First-principles data

When a calcium-on-magnesium substitution (4-fold site) in Mg₂SiO₄ in Cmc2₁ (1 of 12 replaced) is calculated with r2SCAN (remark: doubtful), the substitution energy is -0.3 eV.
When a phosphorus-on-germanium substitution (site 4 of 4) in Si₅CGe₄ in P1 (1 of 12 replaced) is calculated with PET-OMAD-S (machine-learned potential) (remark: doubtful: the cells may differ in a second way, such as a distortion that only some of them made, so their differences needn't come from the stated change), the substitution energy is 0.0 eV.